Simulation summary

Crystal, Space group, Case, Functional, Result
Ni3CdAl2, P4/mmm, -, DFT-HSE06, calculated electronic band gap 0.00 eV
C6H2F4O2, P2_1/c, "+3% biaxial strain in the (010) plane, other dimensions held", DD-RSH-CAM, calculated electronic band gap 6.68 eV
PbCrF6, R-3m, -, DFT-PBEsol, density of states N(E) averaged over approximately E_F ± 0.2 eV 0.787 states/eV per atom; spin polarization near E_F 100 %; largest single-site spin moment (m_max) 1.611 μB
PbReF6, R-3, -, DFT-PBEsol, net magnetic moment μ 0.38 μB/atom
TaNb2Cr2N5, Imm2, at 10 GPa, HISS, net magnetic moment μ 0.47 μB/atom
La2SbTe, Cmme, -, DFT-PBEsol, K_0 60 GPa
C8H26Al2N4, P-1, at 4.5 GPa, r²SCAN+D4, calculated electronic band gap 4.28 eV
FeSi5, I4/mcm, -3% biaxial strain in the (001) plane, DFT-r2SCAN, calculated electronic band gap 0.00 eV